DFT-r2SCAN run on Ta10Nb3 (#2), at 12 GPa finished: longest Nb bond length in the first coordination shell = 2.815 angstrom, ΔV/V_0 = -5.423 %
DFT (LDA) run on C11H17NO3 (P1) finished: calculated direct band gap = 4.272 eV
DFT (LDA) run on ScGe2SbTe5 (#156), +2% biaxial strain in the (0001) plane finished: calculated energy band gap = 0.4 eV
SevenNet-0 (machine-learned potential) run on CeWO4 (#15) finished: volume per atom = 14 Å³/atom
DFT-r2SCAN run on Cd3MgS2Te2 (#25), +0.8% biaxial strain in the (100) plane finished: lattice parameter along the a axis = 4.437 angstrom, lattice parameter b = 4.382 angstrom, cell parameter along the c axis = 12.19 angstrom, theoretical density = 4.770 g/cm³, average nearest-neighbour interatomic distance = 2.647 angstrom, minimum distance from Mg to its nearest neighbors = 2.511 angstrom
Stillinger-Weber (force field) run on Hg3ZnSe2Te2 (#160) finished: G_H = 16.79 GPa, E_Hill = 45.17 GPa, C11 = 68.54 GPa, C12 = 36.46 GPa, C13 = 36.74 GPa, C33 = 83.10 GPa
r²SCAN+D3(BJ) run on C4H12Si (#62) finished: volume per atom = 9 Å³/atom
DFT-PBEsol run on LaNaSeSO8 (P3m1) finished: ΔE_f = -1.8 eV per atom